DFT results

When the reaction O-H* + Ru(EtCp)2 → O-Ru(EtCp)* + EtCpH (Ru(EtCp)2 = bis(ethylcyclopentadienyl)ruthenium) at a full inhibitor layer of trimethoxy(propyl)silane (bound by Si(nPr)(OMe)3 + H* → SiC5H13O2* + CH4O; 2.0 per nm²), less one molecule per cell, on amorphous WO3 with 4.1 OH/nm² (model of the native oxide on W) (lateral cell area: 1.46 nm²) is calculated with HSE06-D3(BJ)//r2SCAN+rVV10 (remark: not checked against measurements; one patch of a glass that a learned potential made), the ΔE, separated reactants → adsorbed products is -0.05 eV and the ΔE_rxn (separated reactants → separated products) is 0.89 eV.

We ran r²SCAN on Pt interstitial in a-Ta4N5 (inserted into the largest voids, then relaxed, average over sites) (remark: a learned potential made the glass) and found that its atoms-in-molecules (AIM) charge on Pt at the saddle of the easiest diffusion jump is -0.62 e, its Bader atomic volume of Pt at the saddle point of the lowest-barrier jump is 21.0 Å³, its atomic magnetic moment of Pt at the saddle of the minimum-barrier hop is 0.0 μB and its shortest interatomic distance to Pt at the saddle point of the minimum-barrier jump is 2.18 Å.

We ran rev-vdW-DF2 on CH2CHCH2 on the Si-terminated (111) surface of CoSi2 and found that its shortest C-Co distance (adsorbate C, surface Co) is 2.11 Å, its shortest C-Si distance (adsorbate C, surface Si) is 1.91 Å, its C–H bond distance in the adsorbate is 1.10 Å and its longest carbon-carbon bond length in the adsorbate is 1.50 Å.

When the etch step (*Si)GeBr3 + H(g) → *Si• + GeHBr3(g) (H• breaking the last Ge-Si back bond, from the Ge side) on Si(111), with one H on each top Si atom (1.15 nm² cell) is calculated with HSE06-D3(BJ)//r2SCAN+rVV10 with a ωB97M-V cluster correction (remark: r2SCAN+rVV10 missed its lab check on barriers; its electronic state is in doubt; semilocal DFT tends to lower or remove radicals' barriers; the saddle covers only a later part of the step), the max_(i<j) (Ej − Ei) along the reaction path, including desorption is 0.52 eV.

When a C atom (in CH3; bonded to 3 H, and to Ru of the surface; one of 2 alike) of reacted GaMe3 (split into CH3Ga (on Ru) and 2 × CH3 (on Ru)) on Ru(0001) surface with a 1/4 ML p(2×2) oxygen adlayer in hcp hollow sites (surface concentration Γ = 0.99 nm⁻²) is calculated with PBEsol ΔSCF on r2SCAN+rVV10 geometries (remark: not checked against measurements; other products may be lower), the C 1s core-level shift (CLS) referenced to C with 3 H and one Ga as bonded neighbors in the free TMGa molecule, corrected by adding the work function of the adsorbate-free surface is -1.79 eV.

When Zn occupying a single Al vacancy 2.7 Å below the γ-TiAl(110) surface with Al termination (hkl relative to the axes of the 4-atom unit cell) is calculated with rev-vdW-DF2, the z(Zn) − z(top atoms of clean surface) is -2.76 Å, the off-center displacement of Zn is 0.03 Å, the minimum Zn–Al interatomic distance is 2.73 Å, the minimum Zn–Ti interatomic distance is 2.84 Å, the Bader charge on Zn is -1.01 e and the greatest distance moved by a host atom is 0.03 Å.

When NiAs-type NbS (at the r2SCAN equilibrium geometry) is calculated with r2SCAN+SOC (remark: the lattice has imaginary phonons at 295 K in one or more functionals), the ballistic conductance per unit area across the (0001) plane is 0.893 ×10¹⁵ S/m², the ballistic conductance per unit area across the (10-10) plane is 0.965 ×10¹⁵ S/m², the ballistic conductance per unit area across the (11-20) plane is 0.964 ×10¹⁵ S/m² and the ballistic conductance per unit area across the (10-11) plane is 0.958 ×10¹⁵ S/m².

When nitrogen substituting for oxygen in amorphous indium gallium zinc oxide (In:Ga:Zn = 2:1:3) (O position with first-shell Zn at 1.94, 1.97 Å and In at 2.12, 2.27 Å in the undefected host, EF at the CB minimum, (1/2)N2 and (1/2)O2 as energy references) is calculated with r²SCAN (remark: a learned potential made the glass; not checked against measurements, and a related check on crystals missed; a single hole may be bound too weakly; one site in one model), the formation energy in charge state 0 is 4.72 eV.

We ran r²SCAN on an In atom (neighbours O at 2.16, 2.19, 2.19 and 2.29 Å; H at 1.72 Å; nearest metal Ga at 2.93 Å; 1.72 Å from the defect) at an O vacancy holding one H (charge -1; as H on metal; the missing O was bonded to 3 In; nearest metals In at 1.6 Å, In at 1.9 Å, In at 2.1 Å, Zn at 3.0 Å and Zn at 3.3 Å) in underdense amorphous InGaZnO4 of density 4.75 g/cm³ (remark: such values missed their lab check, which had only other elements; a learned potential made the glass; it may ionize in a larger cell; metals trap two of the electrons, and in HSE06 such forms are almost never as stable as charge +1; the sign means little, as η is near 1) and found that its nuclear quadrupole interaction constant C_Q(¹¹⁵In) is -418 MHz and its quadrupole asymmetry parameter η is 0.95.

When thermal ALD of NiSi on Ni/Si-terminated NiSi(111) from NiCp2, then SiH3Cl (doses: 10 Pa for 2 s then 100 Pa for 10 s, with 5 s purges) is calculated with a mean-field microkinetic model on optB88-vdW//rev-vdW-DF2 (worse than guessing on published processes) (remark: this model missed its lab check; the model has no sink for the precursor's carbon, so any that stays limits growth; no growth of NiSi, with solid SiC favoured; that may be false, as this functional puts deposition too far uphill), the net Ni gain per ALD cycle at a substrate temperature of 400 °C is 0.00 atoms/nm² and the net Si gain per ALD cycle at a substrate temperature of 400 °C is 0.00 atoms/nm².

When a free-standing (001) film of 6 cation layers cut from monoclinic (P21/c) HfO2 (with 1 HF taken up on each face per 26 Å² cell) is calculated with PBEsol on r2SCAN+rVV10 geometries (remark: not checked against measurements; sensitive to the arrangement of H), the absolute vacuum-level difference between the two surfaces is 0.00 eV.

We ran PBEsol on HSE06 geometries on the vacancy–Sn complex (V(O)–Sn(Si)) in low quartz (SiO2) (charge -1, spin 1/2, about C1 symmetry, nucleus: Si with 3 O at 1.63 to 1.64 Å, 2.7 Å from the atom with the most spin) (remark: the isotropic part lacks core polarization) and found that its isotropic hyperfine constant a(²⁹Si) is -795 MHz and its A_dip(²⁹Si) (A∥ = A_iso + 2A_dip) is -28.3 MHz.